Computed values

crystal	symmetry	case	functional	remark	result
GeSi3C3Sn	P3m1, No. 156	-	LDA	-	density of states within about 0.4 eV of the Fermi energy 0.137 states/eV per atom
PtSeTe	P3m1, No. 156	neutral interstitial Pt, periodic cell with 27 atoms	PBE	-	density of states within about 0.4 eV of the Fermi energy 0.384 states/eV per atom
WReO6	P4/mmm	-	PBEsol	doubtful	density of states within about 0.4 eV of the Fermi energy 0.167 states/eV per atom
PdMn	Pm-3m, No. 221	neutral missing Mn atom, periodic cell with 32 atoms	LDA	doubtful	density of states within about 0.4 eV of the Fermi energy 0.559 states/eV per atom; degree of spin polarisation around E_F -0.58 %